LiTi3S6 (space group P-3m1); vdW-DF-C09 (remark: doubtful); density of states within about 0.4 eV of the Fermi level 0.348 states/eV per atom